First-principles data

We ran r²SCAN on B2 MnNi and found that its heat of formation is -0.29 eV per atom.